DFT results

| Crystal | Space group | System | Method | Remark | Enthalpy of formation [eV per atom] |
|---|---|---|---|---|---|
| InBi2Sb3Te9 | Cm | - | PBE+D3(BJ) | - | -0.2 |
| PtRb2I6 | Fm-3m | - | r²SCAN | - | -1.1 |
| Sn3HfO8 | C2 | - | MACE-MPA-0 (machine-learned potential) | - | -2.0 |
| ReNbW2S8 | - | ultrathin sheet | SCAN | doubtful: it includes the strain energy of another functional's geometry | -0.9 |
| AgCo3 | I4/mmm | - | PW91 | doubtful: it includes the strain energy of another functional's geometry | 0.4 |
| ordered Si0.5Sn0.25Ge0.25 | P4/mmm | - | GGA-PBE | - | 0.4 |
| PtWTa2Ge4 | Pm | - | GGA-PBE | - | 0.1 |
| ordered W0.4Mo0.6S0.6Se1.4 | Cm | - | PET-OMAD-S+D3(BJ) (machine-learned potential) | - | -0.8 |
| FeCo8Se3S5 | I4mm | - | GGA-PBE | doubtful: it includes the strain energy of another functional's geometry | -0.3 |
| Sc6AlIn3N10 | Pm | - | PET-MAD-S 1.6 (machine-learned potential) | - | -1.4 |
| ordered Sr1.5Ca0.5PbTiO6 | P-4 | - | GGA-PBEsol | - | -2.5 |
| Ni8PdPtCoFe | Pm | - | GGA-PBE | - | 0.0 |